We ran r2SCAN+U on strontium lanthanum manganese oxide (Sr4LaMn5O13) (space group P2/m, monoclinic) and found that its magnetisation is 0.48 T and its spin polarisation at Fermi level is 100 %.
When FeNi2Pt6 intermetallic (space group P42/mnm, tetragonal) is calculated with r2SCAN, the magnetisation is 0.66 T and the spin polarisation at Fermi level is -34 %.
When lanthanum plutonium oxide (La6PuO12) (space group R-3, rhombohedral) is calculated with r2SCAN, the magnetisation is 0.074 T.
We ran r2SCAN on TiMnCoPt intermetallic (space group Pmmm, orthorhombic) and found that its magnetisation is 0.87 T and its spin polarisation at Fermi level is -60 %.
When Sr8MnFe7O24 (space group Pm-3m) is calculated with r2SCAN+U, the magnetisation is 0.79 T and the spin polarisation at Fermi level is 64 %.
When CrRhAl5 intermetallic (space group P4/mmm, tetragonal) is calculated with r2SCAN, the magnetisation is 0.34 T and the spin polarisation at Fermi level is 9 %.
We ran r2SCAN+U on GaCrTaO6 (space group P42nm) and found that its magnetisation is 0.25 T.
When Ba5Cu2 intermetallic (space group C2/c, monoclinic) is calculated with r2SCAN, the magnetisation is 0.028 T and the spin polarisation at Fermi level is 9 %.
When nickel aluminum silicide (Ni9AlSi2) (space group P4/mmm, tetragonal) is calculated with r2SCAN, the magnetisation is 0.13 T and the spin polarisation at Fermi level is -75 %.
When EuCr2(P2O7)2 (space group P-1) is calculated with r2SCAN+U, the magnetisation is 0.61 T and the spin polarisation at Fermi level is 100 %.
We ran r2SCAN+U on Cs6NpO6 (space group R-3) and found that its magnetisation is 0.036 T.
When Ca2CrH6 (space group Fm-3m) is calculated with r2SCAN, the magnetisation is 0.25 T and the spin polarisation at Fermi level is -100 %.